## Ga3AlP4 in I-42m, (102) surface
r²SCAN results
surface energy: 0.95 J/m²